DFT results

| Crystal | Symmetry | Case | Theory | Remark | Result | experimental value |
|---|---|---|---|---|---|---|
| amorphous InGaZnO4 | - | 24 Zn atoms, defect-free, quenched sample 8 | DFT-r2SCAN | such values missed their lab check; a learned potential made the glass | mean absolute ⁶⁷Zn quadrupolar coupling constant C_Q over all sites 24.1 MHz; average magnitude of C_Q(⁶⁷Zn) for the 19 Zn atoms bonded to 4 O 23.0 MHz; average magnitude of C_Q(⁶⁷Zn) for the 4 Zn atoms bonded to 5 O 21.7 MHz | - |
| transformation of Zr(OH)₃(OSi(OH)₃) into SiF(OH)₃ and Zr(OH)₄ by reaction with HF under aqueous conditions | - | 1 mol dm⁻³ in pure water, undissociated forms, no explicit solvent | DLPNO-CCSD(T)/CBS//B3LYP-D4 plus ωB97M-V/SMD solvation | checked against only a few measurements; the continuum hydrates HF too weakly | reaction Gibbs energy ΔrG at 25 °C -19.3 kJ mol⁻¹ | - |
| gaseous B(CH2tBu)Cl2 | - | name: dichloro(neopentyl)borane | ωB97X-D3(BJ) | - | centre-to-ligand B–C distance 1.565 Å; centre-to-ligand B–Cl distance 1.755 Å; angle subtended at B by C and Cl 122 deg; Cl-B-Cl bond angle 117 deg | - |
| cubic In₂O₃ (Ia-3) doped with 1.9×10²¹ cm⁻³ Ti (6.25% of the In sites) | - | uncharged dopants in a regular array, each next to 6 oxygen atoms, r2SCAN lattice as before doping, point symmetry 2 at the dopant, SOC ignored | LAK on r²SCAN geometries | not checked against measurements; another form is close in energy, and other methods may prefer it | retained spectral weight (unfolded band, Fermi surface) 65 %; projection of the band onto Ti atoms at the Fermi surface 21 %; pre-doping band weight on the replaced atom at EF 3.4 % | - |
| in-layer tungsten interstitial in freestanding single-layer 2H-WS₂ biaxially stretched by 2% | - | - | rev-vdW-DF2 | the same atoms are lower as another defect; not checked against measurements | binding energy of the free neutral atom to the sheet (positive if bound) 3.86 eV | - |
| short-circuited Ru(0001)/Hf₀.₅Zr₀.₅O₂(111)/Ru(0001) capacitor with a polar Pca2_1 film | - | abrupt monodomain MFM stack, ordered alloy of 6 cation layers, hcp Ru strained to the ferroelectric, 1/2 additional N per terminal cation at the top electrode, P taken relative to cubic fluorite and pointing toward that electrode | RPBE on r²SCAN+rVV10 geometries | the same calculation in HSE06 missed its lab check | Φn (P pointing away from the interface) 1.67 eV; electron barrier height for polarization directed toward the interface 1.94 eV; EF − EV at the interface that the polarisation points away from 2.47 eV; Φp (P pointing toward the interface) 2.20 eV | - |
| Al₃Zr (103) | #139 | outer planes as cut: Al/Al/Zr/Al at depths of 0.0/0.4/0.8/1.2 Å, axes: 4.0 × 4.0 × 17.3 Å | rev-vdW-DF2 | not checked against measurements | work function 3.94 eV | Al3Zr (phase not stated): work function 3.31 eV (1400 K, approximate) |
| the gas-phase dissociation HfCp2⁻ → HfCp + Cp⁻ | - | - | ωB97M-V//ωB97X-D3(BJ) | not checked against measurements; more diffuse functions might bind the anion more | dissociation energy at 0 K 2.82 eV | - |